DFT results

* hafnium silicate in P2_1, monoclinic, Al(Si) defect (site 1 of 2), substituted fraction x = 1/4: hybrid DFT (HSE06) calculated widest DOS gap near the Fermi level EF 5.374 eV, calculated HOMO-LUMO gap 0.412 eV, net spin magnetic moment per cell 1 Bohr magnetons, largest local spin magnetic moment μ_spin 0.246 Bohr magnetons; vs expt.: undoped HfSiO4 (amorphous): band gap = 6.0 eV
* In2GaP3 in I-4m2, tetragonal, neutral Ga(P) defect (next to 2 Ga and 2 In), biaxial ε∥ = -1%, (001) plane in the ordered lattice's basis, cell size 30 atoms: DFT (PBEsol) calculated widest DOS gap near the Fermi level EF 0.396 eV, calculated HOMO-LUMO gap 0.000 eV
* Na6S5O in P31m, trigonal, neutral v(Na) defect (11-fold site), 36-atom host supercell: DFT (LDA) calculated widest DOS gap near the Fermi level EF 0.744 eV, calculated HOMO-LUMO gap 0.000 eV
* ordered Sn0.75Ge0.25O2 in Immm, orthorhombic, Ga(Sn) defect (site 2 of 2), substituted fraction x = 1/6: HSE06+D3(BJ) calculated widest DOS gap near the Fermi level EF 2.514 eV, calculated HOMO-LUMO gap 0.000 eV, largest local spin magnetic moment μ_spin 0.150 Bohr magnetons
* ReSTe in I-4m2, tetragonal: HSEsol calculated widest DOS gap near the Fermi level EF 0.565 eV, calculated HOMO-LUMO gap 0.565 eV
* ordered Mg0.125Zn0.875O in Pm, monoclinic, neutral v(O) defect (site 3 of 8), 32-atom host supercell: HSE06@PBE calculated widest DOS gap near the Fermi level EF 2.507 eV, calculated HOMO-LUMO gap 2.507 eV
* InGaAl2N4 in P-42m, tetragonal: PBEsol+D3 calculated widest DOS gap near the Fermi level EF 1.891 eV, calculated HOMO-LUMO gap 1.891 eV
* ordered WS1.5Se0.5 in P3m1, trigonal: DFT (PBE) calculated widest DOS gap near the Fermi level EF 0.928 eV, calculated HOMO-LUMO gap 0.928 eV